Computed values

According to rVV10, C₉H₉ClO₃ [P2₁, No. 4] (under an applied pressure of 2 GPa) (remark: without LO-TO splitting) has an ω_max(Γ) of 3170 1/cm.